CsNa2P (R3m) by rSCAN (remark: doubtful: it includes the strain energy of another functional's geometry) → formation energy -0.4 eV/atom
KAgGe2H6 (Pm) by HSE → formation energy 0.1 eV/atom